Computed values

According to GGA-PBEsol, TaSbO4F2 (I-42m) (remark: doubtful: the cell and its end members may not have kept one structure) has a TaO2F–SbO2F mixing energy (P42/mmc endmembers as reference) of -46.14 meV per atom.